crystal  symmetry  case  functional  remark  result
SrNi2F6 (strontium nickel fluoride)  P-31m  -  r2SCAN+rVV10  doubtful: it includes the strain energy of another functional's geometry  energy of formation -2.9 eV per atom
Zr2Ta2MoC5 (zirconium tantalum molybdenum carbide)  Cm  Sn dopant on a Ta site (site 1 of 2), substituted fraction x = 1/6  mBEEF  -  density of states within about 0.4 eV of the Fermi level 0.312 states/eV per atom
SrCuS2 (strontium copper sulfide)  Cmcm  (001) facet, film 6.8 angstroms in thickness  DFT-PBEsol  -  work function 4.1 eV
intermetallic RuCoCu (10-10) surface  P-3m1  film 8.9 angstroms in thickness  DFT-r2SCAN  -  density of states within about 0.2 eV of the Fermi level 0.793 states/eV per atom; spin polarisation near the Fermi level -18.57 %; largest spin moment on one atom 2.043 μB
Pd3NiSi4 (palladium nickel silicide)  Pm  Ge dopant on a Si site (site 2 of 4), substituted fraction x = 1/16  DFT-PBEsol  -  substitution energy 0.3 eV
LaFe2C2 (lanthanum iron carbide)  Fddd  -  DFT-PBEsol  -  density of states within about 0.2 eV of the Fermi level 0.558 states/eV per atom
Y2PtSi3 (yttrium platinum silicide)  P6/mmm  Ge dopant on a Si site, substituted fraction x = 1/12  DFT-r2SCAN  -  density of states within about 0.4 eV of the Fermi level 0.311 states/eV per atom
CoTeMoO6  P2_12_12  atomically thin sheet, 1L  LDA+U  not the ground state  net moment 0.3 μB per atom
InVSe2  P-6m2  (11-20) surface, 4.9 Å film  DFT-PBEsol  -  work function 4.6 eV
LiNbO3-type zinc metastannate  R3c  Au dopant on a Sn site, substituted fraction x = 1/8  DFT-r2SCAN  -  lattice constant a 5.276 Å; lattice constant c 14.02 Å; mean distance from the doped site to its 6 nearest neighbours 2.105 Å; change in volume per atom 0.193 %
CaRhN (calcium rhodium nitride)  P4/mmm  -  DFT-PBEsol  -  density of states within about 0.4 eV of the Fermi level 0.412 states/eV per atom
CaCdGe (calcium cadmium germanide)  P4/nmm  -  LAK  -  density of states within about 0.4 eV of the Fermi level 0.170 states/eV per atom
Sc3Ge2 (scandium germanide)  R-3  Ta dopant on a Sc site (13-fold site), substituted fraction x = 1/18  optB88-vdW  -  density of states within about 0.4 eV of the Fermi level 0.752 states/eV per atom
A15 Nb3Al  Pm-3n  Re substituting for Al, 1 in 8  DFT-PBEsol  -  density of states within about 0.4 eV of the Fermi level 1.112 states/eV per atom
intermetallic TiNb5Mo6  Immm  neutral vacancy on the Nb sublattice (site 3 of 3), pure-element reservoirs, 24-atom supercell  DFT-HSE06  doubtful: it includes the strain energy of another functional's geometry  defect formation energy 5.0 eV
intermetallic PdAuIn2 (110) surface  Fm-3m  film 9.4 angstroms in thickness  TM  -  work function 4.4 eV
LaMn2GeSi (100) surface  I4mm  film 8.0 angstroms in thickness  DFT-r2SCAN  -  density of states within about 0.2 eV of the Fermi level 0.621 states/eV per atom; spin polarisation near the Fermi level -21.29 %; largest spin moment on one atom 4.149 μB
stillwellite-type lead borophosphate  -  neutral P self-interstitial, 24-atom host supercell  DFT-r2SCAN  -  largest shift of a host atom 0.897 Å
intermetallic LuPtAl  Pnma  -  vdW-DF  -  density of states within about 0.4 eV of the Fermi level 0.459 states/eV per atom
intermetallic TiTaMoRh  F-43m  -  DFT-PBEsol  without LO-TO splitting  top optical phonon 246 cm⁻¹
Ga2Ti2O7  P21/c  Zn substituting for Ga, 1 in 8  r2SCAN+D3(BJ)  doubtful: it includes the strain energy of another functional's geometry  substitution energy 3.1 eV
tin(II) monofluorophosphate (SnPO3F)  P2_1/c  atomically thin sheet, 1L  rVV10  -  energy of formation -2.1 eV per atom
NbWMo2C2  P21  (001) surface, 18.2 Å film  SOGGA  doubtful: it includes the strain energy of another functional's geometry  surface energy 3.7 J/m²
intermetallic Cu6Al (0001) surface  R-3m  film 14.3 angstroms in thickness  DFT-PBEsol  -  density of states within about 0.2 eV of the Fermi level 0.344 states/eV per atom